First-principles data

| crystal | space group | system | theory | remark | maximum zone-center phonon frequency (no LO-TO splitting) [1/cm] |
|---|---|---|---|---|---|
| ScZr2MgN | P4/mmm, #123 | +2.4% biaxial strain in the (001) plane | DFT-LDA | without LO-TO splitting | 575 |
| Ba2SrSb2 | P-3m1 | - | PET-OMat-S+D3(BJ) (machine-learned potential) | without LO-TO splitting | 119 |
| ordered CaMgSi0.5Ge0.5 | Pmc2_1, #26 | - | MACE-MPA-0 (machine-learned potential) | without LO-TO splitting | 263 |
| SnSi3 | P-3m1 | - | GFN1-xTB (tight binding) | without LO-TO splitting | 458 |